Computed values

r²SCAN+rVV10 predicts that the reaction As-Se + NH3 → As-NH2 + H-Se of one molecule with one As-Se bond in a-As2Se3 (transition state for attack on a representative 2.42 Å As–Se bond, attacked As coordinated by 3 Se, leaving Se by 2 As at 100° to that bond) (remark: a learned potential made the glass) has a Bader charge of the attacked As of 0.83 e, a Bader charge of the leaving Se of -0.28 e, a Bader charge of the molecule's N of -1.27 e and a Bader charge of the transferred H of 0.18 e.